Within r²SCAN + spin-orbit coupling, CuBr [P63/mmc] is found to have an energy separation of the spin-split valence bands of 0.00 meV, a linear-in-k valence-band spin-splitting parameter of 0.00 eV Å, a spin-splitting energy ΔE (CB) of 0.00 meV and a spin-splitting coefficient α for conduction electrons of 0.00 eV Å.
Within r²SCAN + spin-orbit coupling, W3MgK4O12 [P-1] is found to have an energy separation of the spin-split valence bands of 0.00 meV, a linear-in-k valence-band spin-splitting parameter of 0.00 eV Å, a spin-splitting energy ΔE (CB) of 0.00 meV and a spin-splitting coefficient α for conduction electrons of 0.00 eV Å.
C15H15Br2Cu2N3O3 [P-1] was studied in r²SCAN + spin-orbit coupling, where its energy separation of the spin-split valence bands equals 0.00 meV, its linear-in-k valence-band spin-splitting parameter equals 0.00 eV Å, its spin-splitting energy ΔE (CB) equals 0.00 meV and its spin-splitting coefficient α for conduction electrons equals 0.00 eV Å.
Within r²SCAN + spin-orbit coupling, Pb2KRbF6 [Amm2] is found to have an energy separation of the spin-split valence bands of 18 meV, a linear-in-k valence-band spin-splitting parameter of 0.33 eV Å, a spin-splitting energy ΔE (CB) of 210 meV and a spin-splitting coefficient α for conduction electrons of 1.2 eV Å.
LaCsSiS4 [P21/m] was studied in r²SCAN + spin-orbit coupling, where its energy separation of the spin-split valence bands equals 0.00 meV, its linear-in-k valence-band spin-splitting parameter equals 0.00 eV Å, its spin-splitting energy ΔE (CB) equals 0.00 meV and its spin-splitting coefficient α for conduction electrons equals 0.00 eV Å.
FrNbAs2O8 [C2/m] was studied in r²SCAN + spin-orbit coupling, where its energy separation of the spin-split valence bands equals 0.00 meV, its linear-in-k valence-band spin-splitting parameter equals 0.00 eV Å, its spin-splitting energy ΔE (CB) equals 0.00 meV and its spin-splitting coefficient α for conduction electrons equals 0.00 eV Å.
Within r²SCAN + spin-orbit coupling, InNaRb2F6 [Fm-3m] is found to have an energy separation of the spin-split valence bands of 0.00 meV, a linear-in-k valence-band spin-splitting parameter of 0.00 eV Å, a spin-splitting energy ΔE (CB) of 0.00 meV and a spin-splitting coefficient α for conduction electrons of 0.00 eV Å.
Within r²SCAN + spin-orbit coupling, BiSbTeO6 [P-31c] is found to have an energy separation of the spin-split valence bands of 0.00 meV, a linear-in-k valence-band spin-splitting parameter of 0.00 eV Å, a spin-splitting energy ΔE (CB) of 0.00 meV and a spin-splitting coefficient α for conduction electrons of 0.00 eV Å.
Within r²SCAN + spin-orbit coupling, GaBa3S4Br [Pnma] is found to have an energy separation of the spin-split valence bands of 0.00 meV, a linear-in-k valence-band spin-splitting parameter of 0.00 eV Å, a spin-splitting energy ΔE (CB) of 0.00 meV and a spin-splitting coefficient α for conduction electrons of 0.00 eV Å.
KYS2O8 [P-3] was studied in r²SCAN + spin-orbit coupling, where its energy separation of the spin-split valence bands equals 0.00 meV, its linear-in-k valence-band spin-splitting parameter equals 0.00 eV Å, its spin-splitting energy ΔE (CB) equals 0.00 meV and its spin-splitting coefficient α for conduction electrons equals 0.00 eV Å.
MgV2Te2O10 [P-1] was studied in r²SCAN + spin-orbit coupling, where its energy separation of the spin-split valence bands equals 0.00 meV, its linear-in-k valence-band spin-splitting parameter equals 0.00 eV Å, its spin-splitting energy ΔE (CB) equals 0.00 meV and its spin-splitting coefficient α for conduction electrons equals 0.00 eV Å.
VTl3S4 [I-43m] was studied in r²SCAN + spin-orbit coupling, where its energy separation of the spin-split valence bands equals 0.00 meV, its linear-in-k valence-band spin-splitting parameter equals 0.11 eV Å, its spin-splitting energy ΔE (CB) equals 0.00 meV and its spin-splitting coefficient α for conduction electrons equals 0.05 eV Å.
C14H18Cl4 [P21/c] was studied in r²SCAN + spin-orbit coupling, where its energy separation of the spin-split valence bands equals 0.00 meV, its linear-in-k valence-band spin-splitting parameter equals 0.00 eV Å, its spin-splitting energy ΔE (CB) equals 0.00 meV and its spin-splitting coefficient α for conduction electrons equals 0.00 eV Å.
C4H3N5O3 [P21/c] was studied in r²SCAN + spin-orbit coupling, where its energy separation of the spin-split valence bands equals 0.00 meV, its linear-in-k valence-band spin-splitting parameter equals 0.00 eV Å, its spin-splitting energy ΔE (CB) equals 0.00 meV and its spin-splitting coefficient α for conduction electrons equals 0.00 eV Å.
Within r²SCAN + spin-orbit coupling, ZnBi2S4 [C2/m] is found to have an energy separation of the spin-split valence bands of 0.00 meV, a linear-in-k valence-band spin-splitting parameter of 0.00 eV Å, a spin-splitting energy ΔE (CB) of 0.00 meV and a spin-splitting coefficient α for conduction electrons of 0.00 eV Å.
Lu2Ba3O5S [P4/mmm] was studied in r²SCAN + spin-orbit coupling, where its energy separation of the spin-split valence bands equals 0.00 meV, its linear-in-k valence-band spin-splitting parameter equals 0.00 eV Å, its spin-splitting energy ΔE (CB) equals 0.00 meV and its spin-splitting coefficient α for conduction electrons equals 0.00 eV Å.
Within r²SCAN + spin-orbit coupling, adolfpateraite (KUO2(SO4)(OH)·H2O) is found to have an energy separation of the spin-split valence bands of 0.00 meV, a linear-in-k valence-band spin-splitting parameter of 0.00 eV Å, a spin-splitting energy ΔE (CB) of 0.00 meV and a spin-splitting coefficient α for conduction electrons of 0.00 eV Å.
Within r²SCAN + spin-orbit coupling, PdFr2H4 [P42/mnm] is found to have an energy separation of the spin-split valence bands of 0.00 meV, a linear-in-k valence-band spin-splitting parameter of 0.00 eV Å, a spin-splitting energy ΔE (CB) of 0.00 meV and a spin-splitting coefficient α for conduction electrons of 0.00 eV Å.
Within r²SCAN + spin-orbit coupling, AlAuS2 [C2/c] is found to have an energy separation of the spin-split valence bands of 0.00 meV, a linear-in-k valence-band spin-splitting parameter of 0.00 eV Å, a spin-splitting energy ΔE (CB) of 0.00 meV and a spin-splitting coefficient α for conduction electrons of 0.00 eV Å.
Within r²SCAN + spin-orbit coupling, TaScCa2O6 [P21/m] is found to have an energy separation of the spin-split valence bands of 0.00 meV, a linear-in-k valence-band spin-splitting parameter of 0.00 eV Å, a spin-splitting energy ΔE (CB) of 0.00 meV and a spin-splitting coefficient α for conduction electrons of 0.00 eV Å.
CsAsS2 [C2/c] was studied in r²SCAN + spin-orbit coupling, where its energy separation of the spin-split valence bands equals 0.00 meV, its linear-in-k valence-band spin-splitting parameter equals 0.00 eV Å, its spin-splitting energy ΔE (CB) equals 0.00 meV and its spin-splitting coefficient α for conduction electrons equals 0.00 eV Å.
Within r²SCAN + spin-orbit coupling, C21H14NOP [P21] is found to have an energy separation of the spin-split valence bands of 0.00 meV and a spin-splitting energy ΔE (CB) of 0.00 meV.
Within r²SCAN + spin-orbit coupling, LiBH2 [Cm] is found to have an energy separation of the spin-split valence bands of 0.00 meV and a spin-splitting energy ΔE (CB) of 0.00 meV.
SnP2O3Cl8 [P-1] was studied in r²SCAN + spin-orbit coupling, where its energy separation of the spin-split valence bands equals 0.00 meV, its linear-in-k valence-band spin-splitting parameter equals 0.00 eV Å, its spin-splitting energy ΔE (CB) equals 0.00 meV and its spin-splitting coefficient α for conduction electrons equals 0.00 eV Å.